1. monoclinic molybdenum diarsenide (C2/m): r2SCAN G 95.3 GPa, Young's modulus (Y) 236 GPa
2. HfZrI6 (P31m): HSE06 theoretical E<sub>g</sub>^dir 0.88 eV
3. rhombohedral Ca1 N2 Sn1 (R-3m): r²SCAN+rVV10 ΔH<sub>f</sub> -0.70 eV/atom
4. hexagonal Cl3 Ni1 Tl1 (P6<sub>3</sub>/mmc): HSE06 theoretical bandgap energy 4.12 eV